First-principles data

Task: estimate the r2SCAN result for Ti2GeSi3 in P2/c (+3% biaxial strain in the (001) plane).
Answer: volume 15.2 Å³/atom